First-principles data

[WC] Heusler MgNi2In in Fm-3m: density of states within about 0.2 eV of the Fermi level = 0.593 states/eV per atom, mean Fermi velocity = 5.758 10⁵ m/s
[PBEsol] In₄AsSb₃ in C2/m, (010) slab, 8.3 Å thin film: density of states within about 0.2 eV of the Fermi level = 0.536 states/eV per atom